At the DFT-HSE06 level, near-interfacial V_O in an amorphous HfO2/InGa3Zn2O8 bilayer, both layers amorphous (z = 1.4 Å into a-InGa3Zn2O8 (z = 0 at interface 1), bonding neighbors: 2 Ga, 1 Hf) (remark: one site in one model; one charge is only metastable; the glass itself may hold the carrier; includes a wider rearrangement of the stack; not converged with the cell's size; a lower structure may be missing; this method missed its lab check) shows a transition level above valence band of amorphous InGa3Zn2O8 (+2/0) of 3.16 eV, a transition level below conduction band of amorphous InGa3Zn2O8 (+2/0) of -0.30 eV, a transition level above valence band of amorphous HfO2 (+2/0) of 2.64 eV and a transition level below conduction band of amorphous HfO2 (+2/0) of 2.92 eV. According to DFT-HSE06, tin on the gallium site with added hydrogen near the interface of a-Al2O3 on a-InGa3Zn2O8 (depth in a-InGa3Zn2O8 = 6.3 Å, relative to interface 1) (remark: one site in one model; one charge is only metastable; includes a wider rearrangement of the stack; its depth differs with its charge; this method missed its lab check) has a transition level above valence band of amorphous InGa3Zn2O8 (+2/+1) of 4.56 eV.